Simulation summary

formula & case & functional & remark & E$_{removal}$ (easiest site found, any ligands from the surface) [eV] \\
\hline
dimer-reconstructed clean (100) surface of silicon, p(2×2) with buckled dimers & removal of one surface atom as Si(g), 1.18 nm^2 surface supercell & RPBE//r2SCAN+rVV10 & not checked against measurements; an upper bound & 5.56 \\